Crystal; Symmetry; Functional; Mean atomic volume [Å³ per atom]
AgPSe3; P21/c; r2SCAN+rVV10; 23
V3Rh6Ga; P2_1/m; r²SCAN; 14
Ti3Ir3Al2; R3m; r²SCAN; 15
Ba3GeO5; I4/mcm; r²SCAN; 17
CrMnRh6; P4/mmm; r²SCAN; 14
Na2LiCeI6; R3; r2SCAN+U; 39
Ca2Ag2Zn15; R-3m; r²SCAN; 16
NaReO2F2; Cmcm; r²SCAN; 13
Nb2WGa2; P4/mbm; r²SCAN; 16
Y2Pt3CuSi4; P-4m2; r²SCAN; 17
K2CaYbSb2; P-4m2; r2SCAN+rVV10; 38
Ba4La2Cu2O9; P-4n2; r²SCAN; 17
Ag6ReF12; R-3; r²SCAN; 15
BaBi2; C2/m; r2SCAN+rVV10; 39
SrYAgTeSe2; Cmcm; r2SCAN+rVV10; 28
La4As3Se; P2/c; r2SCAN+rVV10; 29
LaAlS3; P2_1/c; r²SCAN; 24
Sc4NS2; Cmmm; r²SCAN; 18
Cs5Ac2F12; C2/m; r²SCAN; 25
C11H11NO3S2; P-1; r2SCAN+rVV10; 10
Ca2Au2Ga; C2/m; r²SCAN; 23
RbMnAuTe2; Cmme; r2SCAN+rVV10; 32
SnGe2Se2S; Cmc21; r2SCAN+rVV10; 32
CaLaCuZn; F-43m; r²SCAN; 24